According to rev-vdW-DF2, RhSeSO8 [Cm] has a ΔEf of -0.84 eV/atom.